Simulation summary

- rhombohedral HgCdS2(10-10) slab in R-3m, No. 166, 7.1 Å thick film: r²SCAN+D3(BJ) calculated Eg 0.54 eV
- tetragonal NiLaGe3(100) slab in I4mm, No. 107, 6.6 Å thick film: PBEsol+DMFT maximum PM-phase persistent d-shell moment 0.046 Bohr magnetons, largest instantaneous d-electron local moment 1.000 Bohr magnetons, m*/m_band 1.085
- triclinic CuTe2Se2 in P-1, No. 2, neutral point defect V_Te, 30-site supercell: DFT-PBEsol average outward displacement of the defect's nearest neighbors 0.114 Å, maximum displacement of a host atom from its unrelaxed position 1.232 Å
- tetragonal PdCo8 in I4/mmm, No. 139, point defect Ni_Co (next to 10 Co and 2 Pd), on 1 of 24 sublattice sites: PBEsol+DMFT maximum PM-phase persistent d-shell moment 0.914 Bohr magnetons, largest instantaneous d-electron local moment 1.655 Bohr magnetons
- nordenskiöldine (CaB2SnO6), neutral point defect V_B, 40-site supercell: DFT-PBEsol net μ_spin per cell 3 Bohr magnetons, maximum local spin moment 0.841 Bohr magnetons
- orthorhombic Sn3Rh4Sr2Sb in C222, No. 21: MS-PBEl N(E) within ~0.4 eV of EF 0.547 states/eV per atom
- monoclinic Y2CaSe4 in P2/m, No. 10, point defect I_Se (5-fold site), on 1 of 16 sublattice sites: rMS-RPBEl (remark: doubtful: it includes the strain energy of another functional's geometry) ΔE_sub 1.68 eV
- delta-elemental chromium, point defect Co_Cr (12-fold site), on 1 of 32 sublattice sites: hybrid DFT (HSE06) ΔE_sub 0.97 eV